| Crystal | Space group | Functional | Calculated minimum direct energy gap [eV] |
|---|---|---|---|
| orthorhombic Hf3SiO8 | Immm, No. 71 | DD-r2SCANH | 5.402 |
| orthorhombic ordered FrAuSe0.75S0.25 | Imm2, No. 44 | r2SCAN+SOC | 2.060 |